## gaseous ZnCl2(SMe2), name: dichloro(dimethyl sulfide)zinc
G0W0@ωB97X-D3(BJ)//ωB97X-D3(BJ) results
remark: not checked against measurements
binding energy of occupied level 8 (counted from the highest, with levels of like energy grouped): 15.6 eV
binding energy of occupied level 9 (counted from the highest, with levels of like energy grouped): 15.9 eV
binding energy of occupied level 10 (counted from the highest, with levels of like energy grouped): 16.4 eV
binding energy of occupied level 11 (counted from the highest, with levels of like energy grouped): 16.6 eV
binding energy of occupied level 12 (counted from the highest, with levels of like energy grouped): 17.5 eV
binding energy of occupied level 13 (counted from the highest, with levels of like energy grouped): 21.0 eV